dissociation step SiF2CH3(a) → CH3(a) + SiF2(a) on the Si-terminated C49-TiSi2(021) slab (bulk cell with a < c < b) by optB88-vdW//rev-vdW-DF2 (remark: the same calculation in rev-vdW-DF2 missed its lab check) => activation barrier from the adsorbed reactant 1.29 eV
the reaction SiI3N(CH3)2* → SiI2N(CH3)2* + I* on Si-terminated Mo3Si(110) by rev-vdW-DF2 (remark: this method missed its lab check; an adsorbate has partly split; DFT didn't follow the whole path) => activation barrier from the adsorbed reactant 0.42 eV
cyclo[C(CH3)(SiH3)CHCHCHCH]* dissociation to cyclo[C(CH3)(SiH2)CHCHCHCH]* + H* over the Sc/Si-terminated (010) surface of ScSi (indexed with c < a < b) by r2SCAN+rVV10//rev-vdW-DF2 (remark: the same calculation in rev-vdW-DF2 missed its lab check; the program warned about an electronic state; it probably has a faster way to split) => activation barrier from the adsorbed reactant 0.37 eV, energy of the transition state relative to the gas-phase reactant -1.85 eV
splitting of CH3CH* into co-products CH3* and CH* on the (111) face of copper by r2SCAN+rVV10//rev-vdW-DF2 (remark: the same calculation in rev-vdW-DF2 missed its lab check) => activation barrier from the adsorbed reactant 1.32 eV